{"compound": "SrVO3", "space_group": "P21/m", "method": "PBEsol", "magnetization M [μB per atom]": 0.20}